DFT results

| crystal | system | functional | remark | integrated IR absorption intensity per cell, summed over both in-plane polarisations [km/mol] |
|---|---|---|---|---|
| α-cristobalite SiO2(101) surface with 4.9 single silanol groups per nm² | band of the antisymmetric Si-O stretch of O bonded to two Si (one mode per cell) at the reacting site before the step O-SiMe3* + Si2Cl6 → O-Si(SiCl3)Cl2* + SiMe3Cl (earlier: SiMe3(NMe2) binds at O-H and loses NMe2 as HNMe2; SiCl3 = trichlorosilyl), 1.6 nm² cell | PBEsol | not checked against measurements; rough, from few k-points | 15 |